{"formula": "BaNiAl₄(150)", "sg": "Cmcm, no. 63", "case": "non-spin-polarized", "xc": "r²SCAN", "work function [eV]": 3.3}